compound & space group & system & theory & calculated electronic band gap [eV] & expt. \\
\hline
W$_{2}$V$_{2}$S$_{5}$Te$_{3}$ & Pm, monoclinic & (100) in-plane biaxial strain of -1.5% & PBEsol+DMFT & 0.00 & - \\
W$_{4}$Se$_{5}$Te$_{3}$ & Cm, monoclinic & [010] axis strained uniaxially by +1.2% & HSE06@PBE & 1.28 & - \\
ZrPt$_{6}$Cu & P4/mmm, tetragonal & - & PBEsol+SOC & 0.00 & - \\
ScHf$_{2}$As & Cmcm, orthorhombic & - & PBEsol & 0.00 & - \\
L12 Fe$_{3}$Ge & - & [001] axis strained uniaxially by -2% & SCAN+rVV10 & 0.00 & - \\
CrPd6In & P4/mmm & +1.5% uniaxial strain along [100], other dimensions held & PBEsol & 0.00 & - \\
K$_{2}$CdPb & Cmcm, orthorhombic & - & optB88-vdW & 0.00 & - \\
Zn$_{2}$CrSe$_{4}$ & P$\bar{4}$2m, tetragonal & - & rev-vdW-DF2 & 0.00 & - \\
BaF2 & P4/nmm & -0.5% uniaxial strain along [110] & DD-r2SCANH+SOC & 11.25 & unstrained BaF2 (Fm-3m): band gap = 10.6 eV \\
SnSe2 & R-3m & +1% uniaxial strain along [11-20] & rev-vdW-DF2 & 0.00 & unstrained SnSe2 (CdI2 type, P-3m1): band gap = 1.03 eV (single crystal, 77 K, indirect, forbidden transitions, phonon energy ignored, optical absorption edge) \\
Ca$_{2}$BiNbO$_{6}$ & C2/m, monoclinic & [010] axis strained uniaxially by -2% & HSE06 & 2.97 & - \\
W$_{3}$TaS$_{2}$Se$_{4}$Te$_{2}$ & P3m1, trigonal & P3m1 ordering, 8% unlike pairs & mBEEF & 0.00 & - \\
O & Cmme & - & DD-r2SCANH & 2.18 & - \\
Cd2Mg4S5Se & P3m1 & +1.5% shear strain between [11-20] and [0001] & PBE0 & 2.98 & - \\
Ba$_{3}$SiI$_{2}$ & Immm, orthorhombic & - & WC & 0.00 & - \\
TaCo & Immm, orthorhombic & - & PBEsol & 0.00 & - \\
Sc$_{2}$Fe$_{2}$CoAl & C2/m, monoclinic & (100) in-plane biaxial strain of +1% & PBEsol & 0.00 & - \\
Zr$_{3}$W$_{2}$ & I4/mmm, tetragonal & [001] axis strained uniaxially by -0.8% & r²SCAN & 0.00 & - \\
ZrPtS$_{4}$ & P2/m, monoclinic & [001] axis strained uniaxially by +0.5% & GW (G₀W₀@HSE06) & 1.83 & - \\
GaAl$_{3}$BN$_{5}$ & Cm, monoclinic & - & HSE06 & 4.27 & - \\
C$_{11}$H$_{13}$ClN$_{2}$O & P$\bar{1}$, triclinic & [100] axis strained uniaxially by +1.5% & MS-B86bl & 3.45 & - \\
Ta$_{3}$CrAl$_{2}$C$_{2}$ & P3m1, trigonal & +3% (0001) biaxial strain, out-of-plane dimension fixed & HSE06 & 0.00 & - \\
CdI2-type ZrTe$_{2}$ & - & [11$\bar{2}$0] axis strained uniaxially by -2% & LDA & 0.00 & - \\
Rb$_{2}$NbBr$_{2}$I$_{4}$ & C2/m, monoclinic & [100] axis strained uniaxially by +1% & r²SCAN & 0.00 & - \\
Ag$_{2}$SbGaTe$_{4}$ & C2, monoclinic & - & HSE06 & 0.88 & - \\
TiAg$_{6}$Al & Pmm2, orthorhombic & - & vdW-DF-C09 & 0.00 & - \\
Li$_{2}$TeBr$_{6}$ & R$\bar{3}$, rhombohedral & - & HSE06+D3(BJ) & 3.29 & - \\
C10H7Sb3 & P-1 & at 1.5 GPa & HSE06+D3(BJ) & 0.65 & - \\
Co4AgRu5 & P4/mmm & - & HSE06 & 0.00 & - \\
C2H2N6O4 & P21/c & at 4.5 GPa & r2SCAN+D3(BJ) & 3.24 & - \\
TaCoSe5 & Cmcm & +0.75% uniaxial strain along [100] & PBEsol+DMFT & 0.00 & - \\
RuAgCo & Pmm2, orthorhombic & - & TPSS & 0.00 & - \\